Calculated properties

Within DD-PBE0 on HSE06 geometries, the Mg-Mg pair (Mg_Al–Mg_Al) in AlN (aluminium nitride) (charge +1, spin 3/2, about C1 symmetry, nucleus: N with 3 Al at 1.90 to 1.93 Å and 1 Mg at 2.12 Å, 3.27 Å from the atom with the most spin) is found to have a ¹⁴N Fermi contact hyperfine constant of 4.91 MHz, a dipolar hyperfine coupling T of ¹⁴N (A∥ = A_iso + 2T) of 9.64 MHz, a CQ(¹⁴N) of 4.81 MHz and an integrated spin magnetization in the atom's Voronoi volume of 0.610 electrons.

the reaction N2O* → N2* + O* on Ru(0001) precovered with 0.6 p-cymene per nm² (1.59 nm² cell, cymene: p-cymene) was studied in optB88-vdW//rev-vdW-DF2 (remark: the same calculation in rev-vdW-DF2 missed its lab check on clean surfaces' barriers; any barrier to entering the layer is left out), where its TS energy vs. gas-phase reactant equals -1.22 eV.

Within transition-state theory on HSE06-D3(BJ)//r²SCAN+rVV10, the reaction O-SnBr3* + NH3 → O-SnBr2(NH2)* + HBr (co-reactant's ligand exchange; following O-H* + SnBr4 → O-SnBr3* + HBr; the grafted Sn is bonded to one O of the surface) on α-cristobalite SiO2(101) with 4.9 single silanols per nm² (1.63 nm² cell) (remark: r2SCAN+rVV10 missed its lab check on barriers; the products lie above the transition state) is found to have a log10 of the gas-surface reaction rate per available site (s⁻¹) at a reactant partial pressure of 1 Torr and 300 °C of -0.5, a log10 of the gas-surface reaction rate per available site (s⁻¹) at a reactant partial pressure of 1 Torr and 400 °C of -0.3, a log10 of the rate constant (s⁻¹) for reaction from the adsorbed state at 100 °C of -4.7, a log10 of the rate constant (s⁻¹) for reaction from the adsorbed state at 200 °C of -1.1, a log10 of the rate constant (s⁻¹) for reaction from the adsorbed state at 300 °C of 1.3 and a log10 of the rate constant (s⁻¹) for reaction from the adsorbed state at 400 °C of 2.9.

Within r2SCAN, C trapped at a vacancy of N in Ta4N3 [I4/mmm] (the lowest of the inequivalent N sites, C next to 6 Ta) is found to have a q_Bader(C) of -2.05 e and a C Bader volume of 10.5 Å³.

the reaction Si3H8* → SiH3SiH2SiH2* + H* on Si-terminated IrSi(011) (axes b < a < c) precovered with 2.5 CH2CHCH2 per nm² (1.57 nm² cell) was studied in harmonic transition-state theory on rev-vdW-DF2 (remark: this method missed its lab check on clean surfaces' barriers; the layer rearranges into a higher form than its reference, and a lower one may exist; an adsorbate has partly split; an adsorbed state may be short-lived; the saddle has no imaginary mode on a rigid slab; the saddle is mainly another motion than the bond's breaking), where its log10(k_rev/s⁻¹) at 300 °C, per site at unit coverages equals -2.2.

the reaction Cu(Cp)* + H* → Cu* + CpH* on Al/Cu-terminated η2-CuAl(001) (axes b < c < a) was studied in optB88-vdW//rev-vdW-DF2 (remark: the same calculation in rev-vdW-DF2 missed its lab check; the saddle is only one stage's, and another may be higher; DFT didn't follow the whole path), where its ETS − EIS, with the reactants adsorbed separately as the initial state equals 1.27 eV.

Within optB88-vdW//rev-vdW-DF2, AlH(EtCp) adsorbed on Al-terminated NiAl(100) (remark: the same calculation in rev-vdW-DF2 missed its lab check; an adsorbate's ring lies on the surface, and has nearly left its metal; some starts fell apart, so it may be short-lived) is found to have an energy of formation from Al(s), CH4(g) and H2(g) of 4.46 eV.

An O atom (bonded to H and C; donating an H bond to F) of intact adsorbed HCOOH on amorphous HfO2 with 6.7 F atoms/nm² (coverage 0.84 per nm²) was studied in r²SCAN on r²SCAN+rVV10 geometries (remark: one small patch, and a learned potential made the glass; the surface is metastable, as it has a lower form; at best metastable, as a reacted form is lower; a bond of the surface opens), where its Bader atomic charge q(O) in the electronic ground state equals -1.21 e.